Within harmonic transition-state theory on optB88-vdW//rev-vdW-DF2, CH₃CH(CH₃)OH* → CH₃CH(CH₃)O* + H* on Mo(110) precovered with 10.7 O/nm² (simulation cell of 1.12 nm² in the surface plane) (remark: the same calculation in rev-vdW-DF2 missed its lab check on clean surfaces' barriers; the layer has a lower arrangement that the search missed; may be too fast, as any rise to the separated fragments isn't counted) is found to have a log10 of the forward rate constant in s⁻¹ (200 °C) of 6.6, a log10 of the forward rate constant in s⁻¹ (300 °C) of 7.7 and a log10 of the forward rate constant in s⁻¹ (400 °C) of 8.5.
Within harmonic transition-state theory on optB88-vdW//rev-vdW-DF2, the reaction Ru(cymene)(tmm)* → Ru(cyclo[C(CH(CH3)2)CHCHC(CH2)CHCH])(tmm)* + H* on Ru(0001) precovered with 1.9 tmm per nm² (1.59 nm² cell, cymene: p-cymene, tmm: trimethylenemethane) (remark: the same calculation in rev-vdW-DF2 missed its lab check on clean surfaces' barriers; the barrier may be too high, as the path starts above the reactants' lowest state; may be too fast, as any rise to the separated fragments isn't counted) is found to have a log10 of the forward rate constant in s⁻¹ (200 °C) of 1.8, a log10 of the forward rate constant in s⁻¹ (300 °C) of 3.6 and a log10 of the forward rate constant in s⁻¹ (400 °C) of 4.8.
the reaction Ir(cod)(Cp)* → Ir(Cp)* + cod* on Ir(211) (cod: 1,5-cyclooctadiene) was studied in harmonic transition-state theory on r2SCAN+rVV10//rev-vdW-DF2 (remark: the same calculation in rev-vdW-DF2 missed its lab check on barriers; an adsorbate's ring lies on the surface, and has nearly left its metal; the barrier may be far too high, as the path may not begin at the reactant's lowest pose; only an estimate, as no saddle converged), where its log10 of the forward rate constant in s⁻¹ (200 °C) equals -35.8, its log10 of the forward rate constant in s⁻¹ (300 °C) equals -26.8 and its log10 of the forward rate constant in s⁻¹ (400 °C) equals -20.5.
Within harmonic transition-state theory on r2SCAN+rVV10//rev-vdW-DF2, the reaction Rh(MeCp)(chd)* + O* → Rh(cyclo[CH2CHCHCHCHCH])(MeCp)* + OH* on Rh(111) precovered with 7.6 O per nm² (1.57 nm² cell, chd: 1,3-cyclohexadiene) (remark: the same calculation in rev-vdW-DF2 missed its lab check on clean surfaces' barriers; includes a transfer of charge that depends on the cell, and is probably overstated; the layer has a lower arrangement that the search missed; the layer rearranges into a higher form than its reference, and a lower one may exist; the search may have missed a lower arrangement of the layer; the slab's lower magnetic state isn't used; may be too fast, as any rise to the separated fragments isn't counted) is found to have a log10 of the forward rate constant in s⁻¹ (200 °C, per site at unit coverages) of 7.8, a log10 of the forward rate constant in s⁻¹ (300 °C, per site at unit coverages) of 8.7 and a log10 of the forward rate constant in s⁻¹ (400 °C, per site at unit coverages) of 9.3.
Within harmonic transition-state theory on RPBE//rev-vdW-DF2, the dissociation of adsorbed CH₂C(O)CHC(CH₂)O into adsorbed CH₂C(O)CHC(CH)O and H on the Al/Ru-terminated RuAl(110) surface is found to have a log10 of the forward rate constant in s⁻¹ (200 °C) of 12.1, a log10 of the forward rate constant in s⁻¹ (300 °C) of 12.3, a log10 of the forward rate constant in s⁻¹ (400 °C) of 12.4 and a log10 of the backward rate constant in s⁻¹ (300 °C, per site at unit coverages) of 8.8.